{"compound": "freestanding (100)-oriented antipolar Pbca HfO₂ thin film with a thickness of 7 cation layers", "system": "10.0 x 5.2 x 5.0 Å reference cell for hkl, uncovered surfaces", "method": "LDA on r2SCAN+rVV10 geometries", "remark": "not checked against measurements", "surface formation energy (mean of both faces) [J/m2]": 2.31, "E − E(bulk monoclinic P21/c) [meV per cation]": 571.6, "E(parent bulk) − E(monoclinic P21/c bulk) [meV per cation]": 28.9, "abs. face-to-face vacuum-level offset [eV]": 0.18}
{"compound": "polar o-phase (Pca21) ZrO₂ (110) film with 8 layers of metal ions and vacuum on both sides", "system": "c as the polar axis, uptake of 4 H₂O per surface in a 37 Å² cell", "method": "PBEsol on r2SCAN+rVV10 geometries", "remark": "the same calculation in r2SCAN+rVV10 missed its lab check", "surface formation energy (mean of both faces, relative to the crystal and free H2O at 0 K) [J/m2]": -0.71, "E_ads per H₂O on the clean slab (negative if exothermic) [eV]": -1.298}
{"compound": "a free-standing (100) film of 8 cation layers cut from tetragonal (P42/nmc) Hf0.5Zr0.5O2", "system": "indexed on a 3.6 × 3.6 × 5.2 Å cell, Hf and Zr in alternate planes, with 3 × (O replaced by 2 F) on each face per 37 Å² cell", "method": "r2SCAN on r2SCAN+rVV10 geometries", "remark": "not checked against measurements; it may have no barrier to the lower form; only metastable", "surface formation energy (mean of both faces, relative to the crystal and free HF and H2O at 0 K) [J/m2]": -0.94, "relative energy (references: monoclinic P21/c bulk, free HF and free H₂O, 0 K) [meV per cation]": -158.9, "abs. face-to-face vacuum-level offset [eV]": 0.65}